DFT results

YScSe3 (Pnma), temperature: 300 | DFT (r2SCAN) | c-axis κ_lat at room temperature from first-principles Boltzmann transport (r²SCAN) 1.63 W/mK
Ta3AlC2 MAX phase | Meep, on r2SCAN | extinction ratio of the wire-grid polariser at a wavelength of 365 nm 35.0 dB | transmission of the wire grid at 365 nm 65 %
Cu2Al2TeS3 (C2), temperature: 600, carriers: holes, doping: 19 | DFT (r2SCAN) | AMSET peak σS² along the most favorable axis divided by σS² along the least favorable axis at equal p-type doping and 600 K 1.3 | figure of merit zT at 600 K and optimal hole doping, using an assumed value of κl 0.44 | valence-band deformation potential 0.8 eV | ε∞ (AMSET input) 6.7 | static permittivity entered in the AMSET transport calculation 8.8 | effective polar phonon energy 48 meV
MnCoAl2 (Fm-3m), without spin polarization | DFT (r2SCAN) | calculated density 5.96 g/cm³ | cohesive energy 3.94 eV per atom | total density of states (TDOS) at EF 1.647 per eV per atom
Sr4PtCu3 (Pmm2) | r2SCAN, from the optical spectrum | free-carrier plasma frequency ωp 3.56 eV
Fe3Ni4H (I4mm) | DFT (PBEsol) | phonon contribution to the resistivity at room temperature along the best-conducting axis 3.73 uOhm cm | mean current spin polarization ⟨P⟩ (e-ph scattering only) 83 % | magnitude of the mean phonon-limited current spin polarization 83 % | largest phonon-limited transport spin polarisation along any direction 91 %
laitakarite (Bi4Se3) (R-3m) | optB86b-vdW | ΔHf -0.3 eV per atom
Li4GaCr3O8 (P2/m) | r2SCAN+U | ΔHf -2.4 eV per atom